Simulation summary

compound, space group, system, functional, remark, result
ZrC, Fm-3m, "dissolved Ta, rich limits set by the pure elements or spontaneous vacancies, ignoring other compounds", PBEsol on r²SCAN geometries, the same calculation in r2SCAN missed its lab check; this route is in doubt, "activation energy for Zr-vacancy-mediated diffusion at equilibrium under Zr-rich conditions, referenced to the most stable site 12.83 eV; equilibrium Ea for Zr-vacancy-assisted diffusion from the ground-state site, C-rich 11.86 eV"
orthorhombic ZrSi₂, Cmcm, "Au impurity, rich limits from the elemental reference phases or the onset of spontaneous vacancy formation, neglecting secondary compound phases", RPBE on r²SCAN geometries, the same calculation in r2SCAN missed its lab check, "activation energy for Zr-vacancy-mediated diffusion at equilibrium under Zr-rich conditions, referenced to the most stable site 10.87 eV; equilibrium Ea for Si-vacancy-assisted diffusion from the ground-state site, Zr-rich 1.43 eV; equilibrium Ea for Zr-vacancy-assisted diffusion from the ground-state site, Si-rich 6.72 eV; activation energy for Si-vacancy-mediated diffusion at equilibrium under Si-rich conditions, referenced to the most stable site 2.26 eV"